DFT results

ωB97M-V//r²SCAN+rVV10 run on Hf(OiPr)4 adsorbed on amorphous SiO2 with 2.1 OSiMe3 and 2.1 OH per nm², coverage 0.69 per nm², reacted: split into HfSiC12H30O4 (with C3H9OSi from the surface, on O) and C3H7O (on Si), 1 Hf-O bond opened (remark: not checked against measurements; one small patch, and a learned potential made the glass; counts from the monomer, though the vapour can be largely dimers; the surface is metastable, as it has a lower form; other products may be lower) finished: reactive adsorption energy E_ads vs. gas-phase adsorbate (more negative = stronger binding) = -1.42 eV
ωB97M-V//r²SCAN+rVV10 run on N2O at the mono-H-terminated Si(111) surface, one H per topmost Si, coverage 0.87 per nm², reacted: split into N2 (unbound) and O (on Si), 1 N-O bond opened (remark: not checked against measurements; other products may be lower) finished: reactive adsorption energy E_ads vs. gas-phase adsorbate (more negative = stronger binding) = -4.39 eV